First-principles data

Within r2SCAN meta-GGA, a Zn atom (bonded to 4 O; 2.37 Å from the defect) at interstitial H (charge +1; as a hydroxyl; nearest metals Zn at 2.4 Å, Zn at 2.4 Å, Zn at 2.4 Å, Ga at 2.4 Å and In at 2.7 Å) in underdense amorphous InGaZnO4 of density 5.53 g/cm³ (remark: not checked against measurements; a learned potential made the glass; without the cell's charged background, about 0.2 eV higher per unit of positive charge; with the core hole its sign may differ) is found to have a ΔEB(Zn 1s, initial state) with respect to the pristine-film Zn average of 0.40 eV and an initial-state Zn 1s core-level binding energy shift relative to the same atom in the defect-free structure of 0.42 eV.